Simulation summary

Q: What does r2SCAN+D4 give for the (100) surface plane of anti-K2NiF4-type K₄OBr₂ (film 10.2 angstroms in thickness)?
A: The ionisation energy is 2.7 eV.

Q: What does PBEsol give for the (010) surface of Sc3Cu (Pnma) (13.0 Å film)?
A: The calculated band gap is 0.0 eV.

Q: What does PBEsol give for vanadium substituting for Ca in CaAl₂O₄ (P2₁/m, No. 11) (1 in every 4 substituted)?
A: The net spin magnetic moment per cell is 3 Bohr magnetons and the maximum spin magnetic moment on a single atom is 2.354 Bohr magnetons.

Task: estimate the MS1 result for P substituting for As (3-fold site) in As2Te3 (P-1) (1 in 20) (remark: doubtful: it includes the strain energy of another functional's geometry).
Answer: substitution energy 0.5 eV

Q: What does r2SCAN give for a (0001) film of Pt2Cu (about 13 Å thick, with Pd for the outermost Pt)?
A: The calculated band gap is 0.0 eV.

Q: What does r2SCAN give for the (101̄0) surface plane of NaICl₂ (P6₃/mmc, No. 194) (film 3.8 angstroms in thickness)?
A: The surface energy σ is 0.1 J/m2.

Task: estimate the r2SCAN+rVV10 result for Sb substituting for S (Sb_S) (site 1 of 3) in Pb₅SnS₃Se₃ (P3m1, No. 156) (1 in every 9 substituted) (remark: doubtful).
Answer: net spin magnetic moment per cell 0.500 Bohr magnetons and maximum spin magnetic moment on a single atom 0.100 Bohr magnetons

Q: What does r2SCAN give for YCo2P2 (P4/nmm)?
A: The unit cell dimension a is 3.914 Å and the unit-cell parameter c is 8.974 Å.